DFT results

Calculations on the reaction Ru(hfac)* + H* → Ru* + Hhfac* on Ru(0001) (Hhfac: hexafluoroacetylacetone (enol), hfac: hexafluoroacetylacetonate) with RPBE//rev-vdW-DF2 (remark: the saddle is only one stage's, and another may be higher; the barrier may be far too high, as the path may not begin at the reactant's lowest pose; DFT didn't follow the whole path) yield an E<sub>a</sub> relative to separately adsorbed reactants of 1.82 eV. With RPBE//rev-vdW-DF2, we obtain for the reaction Mo(N(CH3)2)2* + H* → Mo(N(CH3)2)* + HN(CH3)2* on Mo(321) (remark: the saddle is only one stage's, and another may be higher; DFT didn't follow the whole path) an E<sub>a</sub> relative to separately adsorbed reactants of 1.52 eV. With rev-vdW-DF2, we obtain for the step in which adsorbed Al(CH<sub>3</sub>)<sub>2</sub> and adsorbed TaBr<sub>5</sub> react to give adsorbed Al(CH<sub>3</sub>)<sub>2</sub>Br and adsorbed TaBr<sub>4</sub> on Al-terminated Al<sub>3</sub>Ta(110) (remark: this method missed its lab check; a lower minimum lies just before the saddle; the top lies below the separated reactants or products) an E<sub>a</sub> relative to separately adsorbed reactants of -0.14 eV. With optB88-vdW//rev-vdW-DF2, we obtain for the surface reaction Si<sub>3</sub>H<sub>8</sub>_ads + F_ads → SiH<sub>3</sub>SiH<sub>2</sub>SiH<sub>2</sub>_ads + HF_ads on Si-terminated tetragonal MoSi<sub>2</sub>(112) (remark: the same calculation in rev-vdW-DF2 missed its lab check) an E<sub>a</sub> relative to separately adsorbed reactants of 2.05 eV. Calculations on the elementary step Al(CH<sub>3</sub>)<sub>3</sub>* + TiCl<sub>4</sub>* → Al(CH<sub>3</sub>)<sub>3</sub>Cl* + TiCl<sub>3</sub>* on the Al-terminated (110) surface of γ-TiAl with r²SCAN+rVV10//rev-vdW-DF2 (remark: the same calculation in rev-vdW-DF2 missed its lab check; only an estimate, as no saddle converged; the slab's lower magnetic state isn't used; further bonds break past the saddle) yield an E<sub>a</sub> relative to separately adsorbed reactants of 1.48 eV. Calculations on the reaction TiCpCl3* + Si* → TiCpCl2* + SiCl* on Si-terminated C49-TiSi2(021) (axes a < c < b) with optB88-vdW//rev-vdW-DF2 (remark: the same calculation in rev-vdW-DF2 missed its lab check; a lower path, on which other bonds change too, may exist; the barrier may be too low, as DFT didn't follow the whole path) yield an E<sub>a</sub> relative to separately adsorbed reactants of 0.33 eV. Calculations on the reaction Ir(Me-amd)* + H* → Ir* + HMe-amd* on Ir(111) (HMe-amd: N,N'-dimethylacetamidine, Me-amd: N,N'-dimethylacetamidinate) with r²SCAN+rVV10//rev-vdW-DF2 (remark: the same calculation in rev-vdW-DF2 missed its lab check; the saddle is only one stage's, and another may be higher; DFT didn't follow the whole path) yield an E<sub>a</sub> relative to separately adsorbed reactants of 1.28 eV. Calculations on the reaction Mo(NH2)F4* + H* → Mo(NH2)F3* + HF* on Mo/N-terminated β-Mo2N(001) with rev-vdW-DF2 (remark: this method missed its lab check; the barrier may be too low, as DFT didn't follow the whole path) yield an E<sub>a</sub> relative to separately adsorbed reactants of 2.11 eV. Calculations on adsorbed HF + adsorbed O → adsorbed OH + adsorbed F over Cu(111) with optB88-vdW//rev-vdW-DF2 (remark: the same calculation in rev-vdW-DF2 missed its lab check; a lower minimum lies just before the saddle; the top lies below the separated reactants or products) yield an E<sub>a</sub> relative to separately adsorbed reactants of -0.19 eV. With rev-vdW-DF2, we obtain for the reaction Al(CH3)2Cl2* + Rh(CO)2* → Rh(CH3)(CO)2* + Al(CH3)Cl2* on Al/Rh-terminated RhAl(110) (remark: this method missed its lab check; the saddle is only one stage's, and another may be higher; DFT didn't follow the whole path; the saddle is mainly another motion than the bond's breaking) an E<sub>a</sub> relative to separately adsorbed reactants of 0.78 eV. Calculations on the reaction CoH(PF3)4* + H* → Co(PF3)4* + H2* on Co/Si-terminated CoSi(100) with optB88-vdW//rev-vdW-DF2 (remark: the same calculation in rev-vdW-DF2 missed its lab check) yield an E<sub>a</sub> relative to separately adsorbed reactants of 0.33 eV. Calculations on the reaction H2O* + Cl* → HCl* + OH* on Ni-terminated δ-Ni2Si(100) (axes b < a < c) with RPBE//rev-vdW-DF2 (remark: a lower minimum lies just before the saddle; the top lies below the separated reactants or products) yield an E<sub>a</sub> relative to separately adsorbed reactants of 0.81 eV. With RPBE//rev-vdW-DF2, we obtain for the formation of CH<sub>3</sub>CH(CH<sub>3</sub>)CH<sub>3</sub>* and Ti(CH<sub>3</sub>)Cl<sub>2</sub>* from Ti(CH<sub>3</sub>CH(CH<sub>2</sub>)CH<sub>3</sub>)(CH<sub>3</sub>)Cl<sub>2</sub>* and H* on the Al termination of Al<sub>3</sub>Ti(110) an E<sub>a</sub> relative to separately adsorbed reactants of 0.59 eV. With optB88-vdW//rev-vdW-DF2, we obtain for iPr-amd* + NH<sub>3</sub>* → HiPr-amd* + NH<sub>2</sub>* on the Co(0001) surface (HiPr-amd: N,N'-diisopropylacetamidine, iPr-amd: N,N'-diisopropylacetamidinate) (remark: the same calculation in rev-vdW-DF2 missed its lab check) an E<sub>a</sub> relative to separately adsorbed reactants of 1.08 eV. Calculations on the reaction Co(tmeda)Cl2* + SiH3* → Co(tmeda)Cl* + SiH3Cl* on Si-terminated CoSi2(111) (tmeda: tetramethylethylenediamine) with r²SCAN+rVV10//rev-vdW-DF2 (remark: the same calculation in rev-vdW-DF2 missed its lab check; only an estimate, as no saddle converged; the top lies below the separated reactants or products) yield an E<sub>a</sub> relative to separately adsorbed reactants of -0.15 eV. Calculations on the elementary step CH2CHC(O)CHCC* + O* → CHCHC(O)CHCC* + OH* on Rh(211) with rev-vdW-DF2 (remark: this method missed its lab check) yield an E<sub>a</sub> relative to separately adsorbed reactants of 1.26 eV.